* monoclinic zirconia, defect pair of substitutional gallium on the zirconium site and substitutional tantalum on the zirconium site (GaZr–TaZr), charge -1, spin 1/2, about C1 symmetry, nucleus: Ta with 7 O at 2.02 to 2.22 Å, part of the defect and with the most spin: PBEsol on HSE06 geometries (remark: transition-metal guests' couplings missed their lab check; much of the isotropic part may be the PAW potential's error; the PAW potential made test molecules' isotropic parts too large; the orbital term is left out, and may be large; the isotropic part lacks core polarization) A_iso(¹⁸¹Ta) -211 MHz